HISS gives a vacant germanium site in rutile GeO₂ (net spin 2 μB at charge 0 and 1 μB at charge -1) (remark: the same atoms are lower as another defect; such barriers missed their lab check, and real ones can be far lower) a classical e⁻ capture barrier (CCD curve crossing, q_initial = 0) of 0.19 eV, a Marcus barrier for electron capture in charge state 0 of 0.27 eV, a classical barrier for hole capture at charge state -1 (configuration-coordinate diagram) of 0.27 eV and a non-radiative hole-capture barrier by Marcus theory, starting from charge state -1 of 0.11 eV.
r2SCAN gives a copper substitutional on gallium complexed with a selenium substitutional on arsenic in zinc-blende GaAs (F-43m) (in its lowest form at each charge) an Ω_rel at q = 0 of -3.4 Å3, a biaxial strain coefficient of the defect formation energy ((001) plane, tensile positive), lowest value over all orientations, charge state 0 of -14 meV/%, a biaxial strain coefficient of the defect formation energy ((001) plane, tensile positive), highest value over all orientations, charge state 0 of 33 meV/%, a strain derivative of the defect formation energy for uniaxial stress along [110] (tensile strain positive), charge state 0, minimum over defect orientations of -18 meV/% and a highest slope of formation energy vs. tensile strain among defect orientations, uniaxial stress along [110], charge 0 of 36 meV/%.
r2SCAN predicts that an oxygen substitutional on carbon complexed with a sulfur substitutional on carbon in 4H-SiC (P6₃mc) (4H polytype, charge 0, C1 symmetry, atom: the defect's O, with 2 Si as neighbours) (remark: the structure may be metastable in r2SCAN) has a ∠(Si–O–Si) of 142 degrees.
r2SCAN+rVV10 predicts that the band of the Hf-O stretch of OH bonded to Hf (one mode per cell) at the reacting site before the step O-H* + SiH3(NSi2H6) → O-SiH3* + disilazane on hydroxylated monoclinic HfO2(-111), with 2.3 terminal OH and 2.3 bridging OH per nm² (1.3 nm² cell) has a mean length of the bonds involved in the stretch of 2.037 Å and a bond-projected interatomic force constant in Cartesian coordinates of 12.6 eV/Å².
PBEsol gives the band of the O-H stretch of weakly hydrogen-bonded OH bonded to Ga (one mode per cell) at the reacting site after the step O-H* + AlMe3 → O-AlMe2* + CH4 on amorphous InGaZnO₄ with 6.9 OH/nm² (1.2 nm² cell) (remark: one small patch, and a learned potential made the glass; the product may have lower forms) a mean length of the bonds involved in the stretch of 0.978 Å.
harmonic transition-state theory on rev-vdW-DF2 gives CoCl₂(ad) → CoCl(ad) + Cl(ad) on Al/Co-terminated CoAl(110) precovered with 17.6 × 10¹⁴ Co atoms/cm² (0.91 nm² cell) (remark: this method missed its lab check on clean surfaces' barriers; the barrier may be too high, as the path starts above the reactants' lowest state) a log₁₀ of the surface reaction probability per collision from the gas phase at 300 °C of 0.0.
RPBE on r2SCAN geometries predicts that Li on Al's site in Ni2Al3 (P-3m1) (the lowest of the inequivalent sites, rich limits set by the pure elements or spontaneous vacancies, ignoring other compounds) (remark: not checked against measurements) has a defect formation energy of dissolved Li, Ni-rich chemical potentials, bulk Li reference of 0.27 eV and a defect formation energy of dissolved Li, Al-rich chemical potentials, bulk Li reference of 1.26 eV.
optB88-vdW//rev-vdW-DF2 predicts that CH₃O on the Rh(211) surface at a hexafluoroacetylacetonate precoverage of 1.7 nm⁻² (1.78 nm² cell, hfac: hexafluoroacetylacetonate) (remark: the same calculation in rev-vdW-DF2 missed its lab check on clean surfaces; the layer has a lower arrangement that the search missed; the search may have missed a lower arrangement of the layer; the clean surface's cell may differ in width) has a ΔΔE_ads vs. clean surface (positive = weaker binding) of -0.07 eV.
PBEsol gives a single W adatom at an A step (with a square microfacet) of Re(0001) a ΔE(terrace → step foot) of -1.226 eV.
r2SCAN-D4/SMD//B3LYP-D4 gives the aqueous cleavage of the Si-O bond of Si(OSiH3)2(SiH3)-OSiH3 (a cluster model of silicon's native oxide) by H3PO4 (3 further explicit waters, etchant at 1 mol/L, associative path) (remark: this method missed its lab check) an effective activation Gibbs energy at 25 °C (maximum rise above the lowest preceding minimum, reactants included) of 72.9 kJ/mol and a lg(k/s⁻¹) per bond from Eyring theory at 25 °C and c(etchant) = 1 mol/L of 0.0.
HSE06-D3//r2SCAN+rVV10 predicts that HBr adsorbed on β-Si₃N₄(0001) bearing 6.0 Si–H bonds and 6.0 NH groups per nm² (coverage 0.67 per nm², intact) (remark: not checked against measurements; at best metastable, as a reacted form is lower in r2SCAN+rVV10) has an adsorption energy, defined as E(adsorbate/surface) − E(surface) − E(free adsorbate) of -0.38 eV.
optB88-vdW//rev-vdW-DF2 predicts that the reaction HfCpN* + H* → HfN* + CpH* on Hf/N-terminated HfN(100) (remark: the same calculation in rev-vdW-DF2 missed its lab check; the saddle is only one stage's, and another may be higher; DFT didn't follow the whole path) has an ETS − EIS, with the reactants adsorbed separately as the initial state of 2.19 eV.
RPBE//rev-vdW-DF2 gives the reaction SiHI2* → SiI2* + H* on Si-terminated Mo3Si(110) precovered with 5.9 O per nm² (1.35 nm² cell) (remark: not checked against measurements; the layer rearranges into a higher form than its reference, and a lower one may exist; an adsorbed state may be short-lived) a ΔrE for separately adsorbed species of 0.39 eV.
r2SCAN+rVV10 predicts that the reaction O-H* + ZrCp(NMe2)3 → O-Zr(C5H5)(NMe2)2* + HNMe2 (first ligand exchange) on hydroxylated anatase-phase TiO₂ (001), terminal OH site density 4.7 per nm² (1.28 nm² cell) has a ZPE correction to the reaction energy, separated reactants → separated products of 0.03 eV.
HSE06 on r2SCAN+rVV10 geometries gives monoclinic (P21/c) ZrO2 with Sc on 3.12% of the cation sites and V on 3.12% of the cation sites (stress-free, one quasi-random Zr30ScVO64 cell) (remark: not checked against measurements) a highest occupied electronic level measured from that of the polar Pca2_1 structure, with energies lined up at the anions of 0.04 eV and an E_CBM − E_CBM(polar Pca21 phase), aligned at the anions of 0.01 eV.
HSE06 on r2SCAN geometries gives a Ga atom (with a share of the trapped electrons; neighbours O at 1.89, 1.93 and 1.95 Å; nearest metal Zn at 2.55 Å; 2.29 Å from the defect) at interstitial H (charge -1; as a hydroxyl; nearest metals Ga at 2.3 Å, Zn at 2.3 Å, Zn at 2.6 Å, Zn at 2.7 Å and Zn at 2.8 Å) in a-In–Ga–Zn–O with cation ratio In:Ga:Zn = 1:3:6 (remark: such values missed their lab check; a learned potential made the glass; metals trap two of the electrons, and in HSE06 such forms are almost never as stable as charge +1; the sign means little, as η is near 1) a C_Q (e²qQ/h) of ⁷¹Ga of -21.1 MHz and an EFG asymmetry parameter η of 0.89.